At the r2SCAN+D4 level, ordered CI6.5Cl2.5 (P1) shows a volume of 40.4 Å³ per atom.
According to r2SCAN meta-GGA, PrAsO4 (I41/a) has a density of 5.97 g/cm³ and an energy above competing phases of -226 meV/atom.